Computed values

## La2AsBr2 (space group P-3m1)
r2SCAN+rVV10 results
volume: 32.4 Å³/atom

## TiZn₇ (space group R3̄m, rhombohedral)
DFT-r2SCAN results
absorption of a small sphere in water (400 to 700 nm): 7.6 μm²/μm³
absorption of a small sphere in water (700 to 1350 nm): 3.6 μm²/μm³

## Cs₂Tl₂Te₂Se (space group C2/m, monoclinic)
r2SCAN+rVV10 results
formation energy: -0.78 eV/atom

## Pd₈Te₂Se (space group C2/m, monoclinic)
DFT-r2SCAN results
states at the Fermi level per eV per atom of its element (Pd 4d): 0.34
states at the Fermi level per eV per atom of its element (Te 5s): 0.12
states at the Fermi level per eV per atom of its element (Te 5p): 0.38
states at the Fermi level per eV per atom of its element (Se 4p): 0.51